Calculated properties

At the DFT-HSE06 level, Pt on Ti's site in rutile TiO2 (P42/mnm) (net spin 0 μB at charge 0 and 1 μB at charge -1) (remark: depends on the cell's size; such values missed their lab check) shows a relaxation energy in charge state 0, from the equilibrium geometry of charge state -1 of 0.82 eV, a dimensionless Huang–Rhys coupling constant S for the defect relaxing in charge state 0 from its charge -1 geometry of 21, an effective harmonic phonon energy of the q = 0 potential energy curve in the 0/-1 configuration coordinate diagram of 31 meV and an effective harmonic phonon energy of the q = -1 potential energy curve in the 0/-1 configuration coordinate diagram of 25 meV. According to r2SCAN-D4//ωB97X-D3(BJ), gas-phase MoOCl3 + (CH3)3CNH2 ⟶ MoO((CH3)3CNH)Cl2 + HCl (remark: the same calculation in ωB97M-V missed its lab check on transition metals' reaction enthalpies) has a molar reaction enthalpy Δ_rH at T = 298 K of 6.6 kJ/mol. At the rev-vdW-DF2 level, HCOO adsorbed on PF3-precovered Rh(111) with 3.0 PF3 per nm² (1.01 nm² cell) (remark: this method missed its lab check on clean surfaces) shows an E_form (ref. H2O(g), CH4(g), H2(g)) of 1.08 eV and a ΔE_ads relative to the clean surface (positive = weaker adsorption) of -0.05 eV. According to optB88-vdW//rev-vdW-DF2, SiHCl3 on Si-terminated C54 TiSi2(111) with preadsorbed C6H6 (1.7 nm⁻²) (1.82 nm² cell) (remark: the same calculation in rev-vdW-DF2 missed its lab check on clean surfaces; an adsorbed state may be short-lived) has a binding energy to the surface (negative if bound) of -0.67 eV.